According to DFT (r2SCAN), NbS (P-6m2, #187) has a unit-cell parameter a of 3.297 Å, a lattice parameter c of 3.313 Å, a density of 6.655 g cm⁻³, a mean distance to the closest neighbouring atom of 2.523 Å and a S–neighbour distance averaged over the 6 closest atoms of 2.523 Å. Experimentally, it has a = 3.32, c = 3.23 Å (WC type, S-poor, in equilibrium with Nb, X-ray powder diffraction).
According to DFT (r2SCAN), Co2AlGaGe2 (Pmc21) (1 + 1 superlattice) has an Al–neighbour distance averaged over the 10 closest atoms of 2.642 Å.
According to SG4, SnHg2GeAs2P2 (C2, #5) ((1,1) superlattice) has a calculated bandgap energy of 0.00 eV.
According to HISS, NbVC2 (Pmmm) (3 + 3 superlattice) has a cell volume per atom of 9.8 A^3/atom.
According to DFT (LDA), Al2InGd (P4/mmm, #123) has a calculated bandgap energy of 0.00 eV.
According to DFT-PBEsol, Ti4GeBCP (P3m1) (1 + 1 superlattice) has a cell volume per atom of 13.1 A^3/atom.
According to hybrid DFT (HSE06), HfTiCr4 (F-43m) (1 + 1 superlattice) has a calculated bandgap energy of 0.00 eV.
At the DFT (r2SCAN) level, BaSr3In4As2P2 (I4mm) (1 + 1 superlattice) shows a density of 4.782 g cm⁻³, a mean distance to the closest neighbouring atom of 2.716 Å, a unit-cell parameter a of 6.295 Å, a lattice parameter c of 18.77 Å, a mean nearest-neighbour distance of P of 2.466 Å and a mean nearest-neighbour distance of As of 2.541 Å.